When an In atom (bonded to 6 O; 3.67 Å from the defect) at an O vacancy holding one H (charge -1; as H on metal; the missing O was bonded to 2 In and 2 Zn; nearest metals Zn at 1.5 Å, In at 2.1 Å, In at 2.2 Å, Zn at 2.4 Å and In at 3.4 Å) in a-In–Ga–Zn–O with cation ratio In:Ga:Zn = 2:1:1 is calculated with HSE06 on r2SCAN geometries (remark: such values missed their lab check, which had only other elements; a learned potential made the glass; it may ionize in a larger cell; metals trap two of the electrons, and in HSE06 such forms are almost never as stable as charge +1; the sign means little, as η is near 1), the C_Q (e²qQ/h) of ¹¹⁵In is 188 MHz.

When the reaction C2H6* → 2 CH3* on N-terminated ε-TaN(10-11) is calculated with rev-vdW-DF2, the C–C separation in the transition state of the bond undergoing scission is 2.03 Å, the imaginary frequency of the transition state (magnitude, rigid slab) is 579 cm⁻¹, the net atomic Bader charges summed over the adsorbate in the transition state is -0.44 e and the change in forward activation energy on including zero-point energy is -0.18 eV.

When the silver–mercury neutral-atom pair in isolation (lowest electronic state found, relative to the separate atoms) is calculated with scalar-relativistic PBE0 (remark: not checked against measurements), the interatomic potential at 1.5 Å is 38.30 eV, the interatomic potential at 1.6 Å is 24.85 eV, the interatomic potential at 1.8 Å is 10.14 eV, the interatomic potential at 2 Å is 3.830 eV, the interatomic potential at 2.2 Å is 1.197 eV and the interatomic potential at 2.4 Å is 0.163 eV.

We ran HSE06 hybrid DFT on a near-interfacial Si atom occupying one C site in a stack of SiO2 on the polar planes of 4H-SiC (1.1 Å into the 4H-SiC from interface 1, the Si face, (0001), of 4H-SiC against SiO2, at a site bonded to 4 Si) (remark: one site in one model) and found that its net spin magnetic moment in charge state +2 is 0.00 Bohr magnetons, its nearest-neighbour distance of the Si atom (Si–O), q = +2 is 1.82 Å and its IAO charge on the silicon atom (q = +2) is 0.21 e.

When interstitial Ag in beta-Si3N4 (P63/m) is calculated with r2SCAN meta-GGA (remark: may be far off, from a poor partition), the net atomic charge of Ag from Bader analysis, defect charge state +1 is 0.54 e, the net atomic charge of Ag from Bader analysis, defect charge state 0 is 0.02 e, the net atomic charge of Ag from Bader analysis, defect charge state -1 is -0.49 e and the net atomic charge of Ag from Bader analysis, defect charge state -3 is -0.38 e.

We ran ωB97M-V//ωB97X-D3(BJ) on the gas-phase dissociation Hf(NMe2)2(OH)⁻ → Hf(NMe2)2⁻ + OH (remark: not checked against measurements) and found that its dissociation energy (T = 0 K) is 5.70 eV.

When the reaction PH2* + H* → PH* + H2(g) (elimination from an adsorbed fragment; the group's H leaves with the other site's H) at two neighbouring rebonded atoms at a step's foot (Si-PH2 and Si-H) on 2×1-reconstructed Si(001) with rebonded SB steps, otherwise H-terminated (4.73 nm² cell) is calculated with rev-vdW-DF2//r2SCAN+rVV10 (remark: not checked against measurements; its electronic state is in doubt; the path's product lies well above the lowest), the ΔE_rxn (separated products) is 2.32 eV, the reaction energy with products still adsorbed is 2.28 eV and the ΔE_des of the gaseous product is 0.04 eV.

When a free-standing (001) film of 4 cation layers cut from polar orthorhombic (Pca21) Hf0.5Zr0.5O2 (polar axis c, Hf and Zr in alternate planes, with 1 × (OH⁻ added on the positive face and H⁺ added on the negative face) per 26 Å² cell) is calculated with HSE06 on r2SCAN+rVV10 geometries (remark: not checked against measurements), the surface energy γ (mean of both faces, relative to the crystal and free H2O at 0 K) is 1.19 J m⁻², the E − E_ref (ref.: bulk monoclinic P21/c with isolated H2O at 0 K) is 558.6 meV per cation and the energy of the uncleaved crystal above the bulk monoclinic phase (space group P21/c) is 67.1 meV per cation.

When O interstitial near the amorphous HfO2/amorphous InGaZn4O7 interface (3.3 Å into the amorphous InGaZn4O7 from interface 1, bonded to 1 O + 2 Zn at charge 0, bonded to 1 Hf + 3 Zn at charge -2, Fermi level at the VBM of amorphous InGaZn4O7, against O2 molecules) is calculated with HSE06 hybrid DFT (remark: one site in one model; includes a wider rearrangement of the stack; the defect moves or rebonds away from this site; its depth differs with its charge; not checked against measurements), the E^f (q = -1) is 2.80 eV.

When the gas-phase reaction Bi(OH)3 → Bi(OH)2 + OH is calculated with r2SCAN-D4//PBE0-D3(BJ) (remark: not checked against measurements), the ΔH_diss(298 K) of the bond is 327.0 kJ/mol.

When gaseous CF3CHO⁻ (doublet, anion of: trifluoroacetaldehyde) is calculated with ωB97X-D3(BJ), the zero-point energy is 0.814 eV, the lowest normal-mode frequency (harmonic) is 80 cm⁻¹ and the highest normal-mode frequency (harmonic) is 2999 cm⁻¹.

We ran LDA on r2SCAN+rVV10 geometries on (0001)-oriented wurtzite AlN between shorted (111)-oriented platinum electrodes (10 cation planes thick, fcc Pt strained to fit the film, abrupt single-domain model) (remark: the same calculation in r2SCAN+rVV10 missed its lab check; an electrode reconstructed; includes any change in the interface's bonding) and found that its Φ_n(P away from electrode) − Φ_n(P toward electrode) is 0.01 eV.